perovskite SrTiO3 with 3 Zr for Ti in 8 formula units, one quasi-random cell, stress-free by LDA (remark: not checked against measurements) => total energy relative to the perovskite end members (0.625 SrTiO3 + 0.375 SrZrO3) 82.3 meV per formula unit